Simulation summary

With SevenNet-0 (machine-learned potential), we obtain for MgCuSSe [R3m, rhombohedral] (remark: without LO-TO splitting) a highest zone-center phonon frequency of 329 cm⁻¹.

With PET-OMat-S (machine-learned potential), we obtain for WNb5Al2 [P-4m2, tetragonal] (remark: without LO-TO splitting) a highest zone-center phonon frequency of 298 cm⁻¹.

With WC, we obtain for ZrAgZn2 [Fm-3m, cubic] (remark: without LO-TO splitting) a highest zone-center phonon frequency of 212 cm⁻¹.

With BLYP, we obtain for CsNaOsO4 [I-4, tetragonal] (remark: without LO-TO splitting) a highest zone-center phonon frequency of 842 cm⁻¹.